Simulation summary

Compound	Space group	Case	Functional	Remark	Result	measured
La$_2$Ca$_2$Li$_{12}$Te$_3$	R$\bar{3}$m	(10$\bar{1}$7) surface plane	DFT (r2SCAN)	-	surface energy 0.45 J m-2	-
Cu$_2$La$_2$O$_5$	Pbam	-	r²SCAN+U	-	max. atomic moment 0.60 Bohr magnetons; magnetisation μ$_{0M}$ 0.00 T; energy change from FM to the most stable non-FM ordering -137 meV per magnetic atom	-
In$_2$SrAsP	P2$_1$/m	-	G0W0 from r²SCAN (with r²SCAN's spin-orbit coupling added)	-	theoretical direct bandgap E$_g$,dir (G0W0 with SOC) 0.92 eV; theoretical minimum direct gap minus fundamental gap from G0W0 with spin-orbit coupling 0.00 eV	-
FeSc	Pm$\bar{3}$m	(110) surface plane	DFT (r2SCAN)	-	surface energy 0.75 J m-2	-
In$_3$Se	R$\bar{3}$m	-	r²SCAN+rVV10	-	volume per atom 26.1 Å³ per atom	-
BaGe2As2	P42mc	temperature: 900, bands: hse06, carriers: holes, doping: 19	AMSET without the carriers' screening of phonons (r²SCAN's bands fitted to HSE06's, with spin-orbit coupling)	-	S (AMSET, p = 10¹⁹ cm⁻³, T = 900 K) 284 μV/K; maximum p-type power factor at 900 K from AMSET 6.3 μW/(cm K²); AMSET best-axis power factor S²σ at optimal hole doping at 900 K 6.6 μW/(cm K²); p-type power factor anisotropy at 900 K (AMSET, best-axis peak over worst-axis value at the same doping) 1.2; peak p-type ZT at 900 K with an assumed lattice thermal conductivity 0.43	-
SnGe$_2$O$_6$	Pbcn	(021) surface plane	DFT (r2SCAN)	-	surface energy 1.36 J m-2	-
c-In$_2$O$_3$	-	-	r²SCAN+rVV10	-	theoretical minimum vertical gap between the valence and conduction bands 1.65 eV	optical gap 3.7 eV
NbGdO$_3$	Pca2$_1$	-	HSE06, on the structure from r²SCAN, of the electrons alone, at long wavelengths	-	birefringence Δn calculated with HSE06 0.880; n (HSE06) 2.618	-
MoVKO$_6$	Cm	-	hybrid DFT (HSE06)	-	theoretical minimum vertical gap between the valence and conduction bands 4.17 eV	-
MoWSi	P$\bar{6}$2m	-	DFT (r2SCAN)	-	magnetic moment per atom 0.00 μ_B/atom	-
Ni$_{15}$Sm$_6$As$_{10}$	P6$_3$/m	-	r²SCAN+rVV10	-	ΔE$_f$ -0.84 eV/atom	-
Zr5Ge3	P63/mcm	-	linear response in r²SCAN	-	λ$_{ep}$ 0.27	-
SrCd3O4	R-3m	-	hybrid DFT (HSE06)	-	theoretical minimum vertical gap between the valence and conduction bands 1.91 eV; mass density 7.30 g/cm³; formation energy ΔE$_{cp}$ relative to the most competing phases 25 meV atom⁻¹	-
In2WO6	P321	-	DFT (r2SCAN)	-	ΔE$_f$ -2.06 eV/atom	-
Be$_2$Ni$_4$Si	I4/mmm	-	DFT (r2SCAN)	-	rigidity modulus 94 GPa; Young's modulus 244 GPa	-
LuAgZn2Te4	R3m	-	r²SCAN+rVV10	-	bulk modulus B 51 GPa	-
KCsAs	R$\bar{3}$m	(0001) surface plane	DFT (r2SCAN)	-	workfunction 1.58 eV	-
SnGa$_2$BeAs$_4$	I$\bar{4}$	-	DFT (r2SCAN)	-	mass density 5.21 g/cm³; formation energy ΔE$_{cp}$ relative to the most competing phases 3 meV atom⁻¹; E$_{coh}$ 3.36 eV/atom	-
Be$_3$Ru	Pmma	(221) surface plane	DFT (r2SCAN)	-	surface energy 2.73 J m-2	-
SnPtO$_4$	P2$_1$2$_1$2	(110) surface plane	DFT (r2SCAN)	-	surface energy 1.48 J m-2	-
Tm$_3$CaHO$_2$F$_6$	P2$_1$/m	-	DFT (r2SCAN)	4f moments left out	magnetic moment per atom 0.00 μ_B/atom	-
ZnAl2TiN4	Pmn21	-	r²SCAN, of the electrons alone, at long wavelengths	-	birefringence magnitude 0.079; refractive index 2.366	-
Cs3AgAl4O8	Pca21	-	DFT (r2SCAN)	-	ΔE$_f$ -2.56 eV/atom	-